First-principles data

According to HISS + transition-state theory with a kT/h prefactor, Si dangling bond back-bonded to two Si and one O near the Al2O3/Si(001) interface (0.6 Å into the Si from interface 2, the lower (001) face of Si against Al2O3, total charge 0, reaction: Si-H + H2O → Si-OH + H2) (remark: one path at one site in one model; not checked against measurements) has a log10(k_forward [s⁻¹]), ZPE included, at 125 °C of -5.3, a log10(k_forward [s⁻¹]), ZPE included, at 400 °C of 2.4, a log10 of the backward rate constant in s⁻¹, including ZPE correction, at 125 °C of -10.1 and a log10 of the backward rate constant in s⁻¹, including ZPE correction, at 400 °C of -0.4.

At the r2SCAN meta-GGA level, GaP (F-43m) with O on 3.12% of the P sites (7.7×10²⁰ cm⁻³) (periodic array of neutral dopants, at the undoped r2SCAN lattice, no spin-orbit coupling) (remark: not checked against measurements) shows a L-valley offset from the conduction band edge in the undoped material of 0.184 eV, a Γ-valley energy relative to the conduction band minimum in the undoped host of 0.486 eV and a doping-induced shift of the Γ valley relative to the conduction band edge of -0.130 eV.

At the DD-r2SCAN level, a vacancy of O next to interstitial H in monoclinic HfO2 in P21/c (on the O site with 3 Hf neighbours at a mean 2.08 Å, net spin 1 μB at charge +2 and 0 μB at charge +1, in a metastable form at charge +2) (remark: one charge is never the lowest (negative U); the pair isn't bound at some charges; the carrier changes its orbital on the way; the host also self-traps holes; such barriers missed their lab check, and real ones can be far lower) shows a Marcus barrier for hole capture in charge state +1 of 0.06 eV.

At the r2SCAN+rVV10 level, tetragonal P42/nmc ZrO2 co-doped with Al on 6.25% of cation sites and H on 3.12% of anion sites (unstressed, disorder represented by a single Zr30Al2O62H2 quasirandom cell) shows a V per cation of 33.30 Å^3.

At the DFT (PBEsol) level, the band of the O-H stretch of hydrogen-bonded OH bonded to Si (one mode per cell) at the reacting site before the step O-HfCl3* + MeOH → O-HfCl2(OMe)* + HCl (earlier: HfCl4 binds at O-H and loses Cl as HCl) on SiO2(101) (α-cristobalite, 4.9 single silanols/nm²) (cell area 1.6 nm²) (remark: not checked against measurements) shows an infrared intensity I⊥ (per cell, field perpendicular to the surface plane) of 140 km/mol.

According to HSE06 on r2SCAN+rVV10 geometries, 2D TaOFCl (NbOI2 prototype), F top / Cl bottom (polar input structure, geometry optimized) (remark: not checked against measurements; it has no polar well) has a computed bandgap of 1.62 eV.

At the HSE06 ΔSCF on r2SCAN+rVV10 geometries level, a Si atom (bonded to 3 Cl and Si) of intact adsorbed Si2Cl6 on bare, unpassivated (-111) surface of the monoclinic polymorph of ZrO2 (adsorbate coverage of 0.75 per nm²) (remark: its lab check passed, but had no case like this; at best metastable, as a reacted form is lower) shows an EB(Si 2p3/2) (adsorbate-free surface E_vac = 0, calibrated to one experimental line) of 107.66 eV.

According to ωB97M-V/SMD//B3LYP-D4, the aqueous reaction in which F⁻ breaks the Ge-Ge bond of the Ge model cluster GeH2(GeH3)-GeH3 (with 4 extra water molecules treated explicitly, 1 mol L⁻¹ etchant, direct pathway involving no adduct) (remark: this method missed its lab check; ωB97M-V's barriers for Ge and SiGe are far above those from measured etch rates) has a ΔG‡ at 25 °C (maximum rise in G from the reactants or any prior minimum) of 153.9 kJ mol⁻¹, a per-bond log10 TST rate (rate in s⁻¹) for 1 M etchant at T = 25 °C of -14.2 and a log_10 of the per-bond second-order Eyring rate constant (M⁻¹ s⁻¹) at 25 °C in the dilute limit of -14.2.